DFT results

PbZn₃S₄ (#160) by DFT (PBEsol) → hole mass (harmonic mean over directions) 0.603 m_e
Ba₂SrTi₃O₉ (#8), (001)-plane biaxial strain: +1% by DFT (PBE) (remark: doubtful) → hole mass (harmonic mean over directions) 1.614 m_e
CaMg₂Sb₂ (#164) by RPBE → hole mass (harmonic mean over directions) 0.208 m_e, shear modulus (Hill average) 24.92 GPa, Young's modulus (Hill average) 61.23 GPa, elastic constant C11 75.50 GPa, elastic constant C12 25.60 GPa
Al₃P₂As (#44) by DFT (PBEsol) → hole mass (harmonic mean over directions) 0.308 m_e, shear modulus (Hill average) 43.64 GPa, Young's modulus (Hill average) 111.2 GPa, Poisson's ratio (Hill average) 0.274, Vickers hardness (empirical estimate) 6.589 GPa